Within r2SCAN+rVV10, a gain peak (mostly the symmetric C-H stretch of CH3 bonded to Al) in the infrared difference spectrum (after less before, reacting groups only, field normal to the surface, 20 cm-1 line width) of the step O-SiMe3* + [AlMe2(OiPr)]2 → O-Al2Me3(OiPr)2* + SiMe4 (earlier: SiMe3(NMe2) binds at O-H and loses NMe2 as HNMe2) on Q³ α-cristobalite SiO2(101) surface (4.9 SiOH nm⁻²) (cell area 1.6 nm²) (remark: not checked against measurements; the product may have lower forms) is found to have an IR intensity gain per cell, expressed as a single line of equal peak height of 12 km/mol. A gain peak (mostly the symmetric C-H stretch of CH2 bonded to two C) in the infrared difference spectrum (after less before, reacting groups only, field normal to the surface, 20 cm-1 line width) of the step N-H* + Ru(EtCp)(dmpd) → N-Ru(EtCp)* + Hdmpd (dmpd = 2,4-dimethylpentadienyl) on β-Si3N4(0001) with 6.0 NH2/nm² and 6.0 NH/nm² (cell area 1.5 nm²) was studied in r2SCAN+rVV10 (remark: not checked against measurements; the product may have lower forms), where its IR intensity gain per cell, expressed as a single line of equal peak height equals 19 km/mol. A gain peak (mostly the O-H stretch of hydrogen-bonded OH bonded to two Al and Ti) in the infrared difference spectrum (after less before, reacting groups only, field normal to the surface, 20 cm-1 line width) of the step O-SiMe3* + TiCl4 → O-TiCl3* + SiMe3Cl (earlier: SiMe3(NMe2) binds at O-H and loses NMe2 as HNMe2) on hydroxylated α-Al2O3(0001) (15.3 bridging OH/nm²) (cell area 1.4 nm²) was studied in r2SCAN+rVV10 (remark: not checked against measurements; the product may have lower forms), where its IR intensity gain per cell, expressed as a single line of equal peak height equals 3.7 km/mol.